Ba4Ru4As3P (I4mm) by HSE06 hybrid DFT → ΔH<sub>f</sub> -0.9 eV atom⁻¹
Au<sub>6</sub>In<sub>5</sub>Bi (R32) by HSE06 hybrid DFT → ΔH<sub>f</sub> -0.2 eV atom⁻¹
NiBi2F8 (C2/m) by HSE06 hybrid DFT (remark: not the ground state; doubtful: it includes the strain energy of another functional's geometry) → ΔH<sub>f</sub> -2.3 eV atom⁻¹
Pt8Sn (I4/mmm) by r2SCAN meta-GGA → ΔH<sub>f</sub> -0.2 eV atom⁻¹